Computed values

| formula | symmetry | method | calculated direct gap E_g^dir [eV] | calculated energy gap including spin-orbit interaction [eV] |
|---|---|---|---|---|
| Ca2OSe | P4/nmm, #129 | HSE06 | 3.52 | 3.45 |